First-principles data

Crystal, Space group, System, Method, Remark, Ea of the net-transport (non-tracer) diffusivity of Re along b at 300 °C [eV], "Base-10 logarithm of the net-transport diffusion coefficient of rhenium along [010], as distinct from its tracer value, in cm²/s at 100 °C", "Base-10 logarithm of the net-transport diffusion coefficient of rhenium along [010], as distinct from its tracer value, in cm²/s at 300 °C", "Base-10 logarithm of the net-transport diffusion coefficient of rhenium along [010], as distinct from its tracer value, in cm²/s at 400 °C", "Frequency factor D0 of the rhenium net-transport diffusivity (not the tracer value), b-axis direction [cm²/s]", "b-axis diffusion activation volume of Re for net transport, not tracer diffusion [atomic volumes]"
Al6Re, "Cmcm, No. 63", 0.2 atomic percent excess rhenium, r2SCAN + transition-state theory with r2SCAN vibrations, this method missed its lab check on diffusion in compounds; a lower path may exist, 2.52, -36.4, -24.5, -21.2, 0.004, -0.22